Calculated properties

Within band alignment in G0W0 (on r²SCAN's bands), a Li3Ba3Sm2ScO9(110) slab (C222_1, #20) (remark: 4f levels left out) is found to have an ionisation energy by G0W0 at the most stable face of 5.08 eV and an electron affinity by G0W0 of 0.03 eV.
Within DFT (r2SCAN), H<sub>i</sub> in GaGePt (F-43m) is found to have a binding energy of one added H atom of -0.95 eV, a volume that one added H atom takes up of 6.6 Å³ and a change of the cell's net moment with one H atom added of 0.00 μB.